Computed values

intermetallic TiRuCoGa [F4̄3m, #216] (at 8 GPa) was studied in LDA, where its frequency of the lowest Γ-point optical mode (negative values denote imaginary frequencies) equals 253.6 cm^-1.
Mg2Zn5Te7 [R3m] was studied in r2SCAN (remark: doubtful), where its lattice thermal conductivity κ_L along c at room temperature equals 7.729 W/mK.